First-principles data

With DFT (PBEsol), we obtain for CaTl3 (Pm-3m) a shear elastic modulus of 16 GPa and an elastic modulus (E) of 43 GPa.
With G0W0 from r²SCAN, we obtain for NaPrTe2 (sodium praseodymium telluride) (Fd-3m) (remark: 4f levels left out) a computed G₀W₀ quasiparticle band gap of 2.27 eV.